DFT results

HSE06 + SOC gives electrons in arsenopyrite-type RuSbTe in P21/c a (S²σ/τ)_max at T = 300 K of 19 ×10¹⁰ W/(m K² s), a (S²σ/τ)_max at T = 600 K of 42 ×10¹⁰ W/(m K² s) and a (S²σ/τ)_max at T = 900 K of 58 ×10¹⁰ W/(m K² s).
HSE06 + SOC predicts that holes in TlAs2O6 in P-31m has a (S²σ/τ)_max at T = 300 K of 20 ×10¹⁰ W/(m K² s), a (S²σ/τ)_max at T = 600 K of 29 ×10¹⁰ W/(m K² s) and a (S²σ/τ)_max at T = 900 K of 29 ×10¹⁰ W/(m K² s).
r²SCAN + SOC gives n-type carriers in P4ON6 in Pnnm a (S²σ/τ)_max at T = 300 K of 13 ×10¹⁰ W/(m K² s), a (S²σ/τ)_max at T = 600 K of 31 ×10¹⁰ W/(m K² s) and a (S²σ/τ)_max at T = 900 K of 51 ×10¹⁰ W/(m K² s).
r²SCAN + SOC predicts that n-type carriers in aluminate sodalite WAl6Sr4O16 in I-43m has a (S²σ/τ)_max at T = 300 K of 3.0 ×10¹⁰ W/(m K² s), a (S²σ/τ)_max at T = 600 K of 8.3 ×10¹⁰ W/(m K² s) and a (S²σ/τ)_max at T = 900 K of 13 ×10¹⁰ W/(m K² s).
HSE06 + SOC gives n-type carriers in monoclinic Y2O3 a (S²σ/τ)_max at T = 300 K of 4.1 ×10¹⁰ W/(m K² s), a (S²σ/τ)_max at T = 600 K of 11 ×10¹⁰ W/(m K² s) and a (S²σ/τ)_max at T = 900 K of 18 ×10¹⁰ W/(m K² s).
r²SCAN + SOC gives n-type carriers in ZnMg5N4 in Pmmn a (S²σ/τ)_max at T = 300 K of 1.7 ×10¹⁰ W/(m K² s), a (S²σ/τ)_max at T = 600 K of 4.8 ×10¹⁰ W/(m K² s) and a (S²σ/τ)_max at T = 900 K of 8.7 ×10¹⁰ W/(m K² s).
r²SCAN + SOC gives n-type carriers in HfCu2Se3 in C2/m (remark: The undoped crystal's own electrons and holes change the coefficient by 10 μV/K or more up to 10¹⁸ per cm³ at 600 K and up to 10¹⁹ at 900 K, and the second set's often at heavier doping and lower temperature too. Those values hang on the gap, and on giving electrons and holes the same relaxation time. r2SCAN usually makes a gap too narrow. HSE06 gives these bands a gap of 1.21 eV) a (S²σ/τ)_max at T = 300 K of 8.0 ×10¹⁰ W/(m K² s), a (S²σ/τ)_max at T = 600 K of 19 ×10¹⁰ W/(m K² s) and a (S²σ/τ)_max at T = 900 K of 26 ×10¹⁰ W/(m K² s).
r²SCAN + SOC predicts that n-type carriers in SnTiO4 in Cmmm has a (S²σ/τ)_max at T = 300 K of 3.3 ×10¹⁰ W/(m K² s), a (S²σ/τ)_max at T = 600 K of 8.8 ×10¹⁰ W/(m K² s) and a (S²σ/τ)_max at T = 900 K of 16 ×10¹⁰ W/(m K² s).
DFT-HSE06 predicts that n-type carriers in WHoO4Cl in C2/m has a (S²σ/τ)_max at T = 300 K of 4.6 ×10¹⁰ W/(m K² s), a (S²σ/τ)_max at T = 600 K of 12 ×10¹⁰ W/(m K² s) and a (S²σ/τ)_max at T = 900 K of 18 ×10¹⁰ W/(m K² s).
r²SCAN + SOC gives p-type conduction in ZnCaOSe in P63mc a (S²σ/τ)_max at T = 300 K of 5.7 ×10¹⁰ W/(m K² s), a (S²σ/τ)_max at T = 600 K of 20 ×10¹⁰ W/(m K² s) and a (S²σ/τ)_max at T = 900 K of 36 ×10¹⁰ W/(m K² s).
HSE06 + SOC gives p-type conduction in SnPtSe4 in C2/m a (S²σ/τ)_max at T = 600 K subject to abs(S) ≥ 100 μV/K of 9.9 ×10¹⁰ W/(m K² s).
r²SCAN + SOC predicts that holes in Zn5TeSe4 in I-4m2 has a (S²σ/τ)_max at T = 300 K of 12 ×10¹⁰ W/(m K² s), a (S²σ/τ)_max at T = 600 K of 32 ×10¹⁰ W/(m K² s) and a (S²σ/τ)_max at T = 900 K of 48 ×10¹⁰ W/(m K² s).
r²SCAN + SOC gives p-type conduction in double perovskite NbHoBa2O6 a (S²σ/τ)_max at T = 300 K of 35 ×10¹⁰ W/(m K² s), a (S²σ/τ)_max at T = 600 K of 63 ×10¹⁰ W/(m K² s) and a (S²σ/τ)_max at T = 900 K of 77 ×10¹⁰ W/(m K² s).
HSE06 + SOC predicts that p-type conduction in PbS in Cmcm has a (S²σ/τ)_max at T = 300 K of 14 ×10¹⁰ W/(m K² s), a (S²σ/τ)_max at T = 600 K of 40 ×10¹⁰ W/(m K² s) and a (S²σ/τ)_max at T = 900 K of 78 ×10¹⁰ W/(m K² s).
r²SCAN + SOC predicts that electrons in Ag2Ga2GeO6 in C2/m has a (S²σ/τ)_max at T = 300 K of 2.7 ×10¹⁰ W/(m K² s), a (S²σ/τ)_max at T = 600 K of 7.5 ×10¹⁰ W/(m K² s) and a (S²σ/τ)_max at T = 900 K of 14 ×10¹⁰ W/(m K² s).
r²SCAN + SOC gives p-type conduction in Ca7H12Cl2 in P-6 (remark: The holes are so heavy that they may hop rather than move in bands, which the calculation assumes) a (S²σ/τ)_max at T = 300 K of 14 ×10¹⁰ W/(m K² s), a (S²σ/τ)_max at T = 600 K of 25 ×10¹⁰ W/(m K² s) and a (S²σ/τ)_max at T = 900 K of 32 ×10¹⁰ W/(m K² s).